Calculated properties

Crystal; Symmetry; Case; Theory; Volume per atom [A^3/atom]
Ga2AlSbAs2; P3m1; -; PET-OMat-S+D3(BJ) (machine-learned potential); 25.0
ordered InP0.75As0.25; Amm2; -; PBE; 27.6
ordered Sn0.1875Ge0.8125; P3m1; -; GFN1-xTB (tight binding); 25.7
HfNbN2; P-6m2; at 5 GPa; PET-MAD-S 1.6 (machine-learned potential); 10.8